Computed values

one additional Ar atom incorporated in an amorphous TiN matrix, mean over cells, most stable site half filled in equilibrium with ideal Ar gas by DFT-r2SCAN (remark: not checked against measurements; the glass itself settled at a site, which makes this unsure; a most stable site has a host atom moved to another place, and a lower one may have been missed; a site's energy may be too low, if the glass itself settled; a learned potential made the glass) → log₁₀ P (gas pressure P in bar) at 25 °C 48.3, log₁₀ P (gas pressure P in bar) at 100 °C 39.9, log₁₀ P (gas pressure P in bar) at 400 °C 25.1